First-principles data

Within BEEF-vdW on rev-vdW-DF2 geometries, an ordered monolayer of the carboxylic acid C7H6O2 (R-COOH → RCOO* + H*, R = phenyl, H* on a surface anion) on clean rutile GeO$_{2}$(110) slab (3.74 molecules per square nanometre, with 2 in the computational cell) (remark: this kind of calculation missed its lab check; sensitive to the slab's thickness; such changes were mostly too negative) is found to have a work function shift relative to the uncoated surface, from the vacuum potential step in the absence of band bending of -2.75 eV.
Within optB88-vdW on rev-vdW-DF2 geometries, an ordered monolayer of the carboxylic acid C7H6O2 (R-COOH → RCOO* + H*, R = phenyl, H* on a surface anion) on bare hexagonal La2O3(0001) (3.74 molecules per nm², 2 per cell) (remark: this kind of calculation missed its lab check; such changes were mostly too negative; includes a rearrangement of the surface) is found to have a work function shift relative to the uncoated surface, from the vacuum potential step in the absence of band bending of -1.27 eV.
Within r2SCAN+rVV10 on rev-vdW-DF2 geometries, an ordered monolayer of the carboxylic acid C7HF5O2 (R-COOH → RCOO* + ½ H2, R = pentafluorophenyl) on clean aluminum (111) surface (2.9 molecules per square nanometre, with 1 in the computational cell) (remark: this kind of calculation missed its lab check; such changes were mostly too negative; a thicker slab binds a little more weakly) is found to have an overlayer-induced change in work function ΔW of -0.16 eV.
An ordered monolayer of the phosphonic acid C6H7O3P (R-PO(OH)2 → RPO3H* + ½ H2, R = phenyl) on clean silver (111) surface (3.97 molecules per square nanometre, with 2 in the computational cell) was studied in optB88-vdW on rev-vdW-DF2 geometries (remark: this kind of calculation missed its lab check; such changes were mostly too negative; noisy by about 0.05 eV), where its overlayer-induced change in work function ΔW equals -0.62 eV.
An ordered monolayer of the thiol C6H6S (R-SH → RS* + H*, R = phenyl, H* on a surface anion) on clean α-Al$_{2}$O$_{3}$(1-102) surface (2.74 molecules per square nanometre, with 2 in the computational cell) was studied in optB88-vdW on rev-vdW-DF2 geometries (remark: this kind of calculation missed its lab check; such changes were mostly too negative), where its work function shift relative to the uncoated surface, from the vacuum potential step in the absence of band bending equals 0.01 eV.
Within optB88-vdW on rev-vdW-DF2 geometries, an ordered monolayer of the carboxylic acid C12H25NO2 (R-COOH → RCOO* + ½ H2, R = 11-aminoundecyl) on clean molybdenum (110) surface (4.77 molecules per square nanometre, with 1 in the computational cell) (remark: this kind of calculation missed its lab check; such changes were mostly too negative; noisy by about 0.05 eV; a carboxylate has bent over, and binds through its carbon too) is found to have an overlayer-induced change in work function ΔW of -1.61 eV.
Within r2SCAN+rVV10 on rev-vdW-DF2 geometries, an ordered monolayer of the amine C12H27N (R-NH2 → RNH2*, R = dodecyl) on unfunctionalized TiC(100) (3.57 molecules per square nanometre, with 1 in the computational cell) (remark: this kind of calculation missed its lab check; such changes were mostly too negative) is found to have an overlayer-induced change in work function ΔW of -2.02 eV.
Within r2SCAN+rVV10 on rev-vdW-DF2 geometries, an ordered monolayer of the thiol C12H10S (R-SH → RS* + ½ H2, R = biphenyl-4-yl) on unfunctionalized NiAl(110) (4.33 molecules per square nanometre, with 2 in the computational cell) (remark: this kind of calculation missed its lab check; such changes were mostly too negative) is found to have an overlayer-induced change in work function ΔW of -1.58 eV.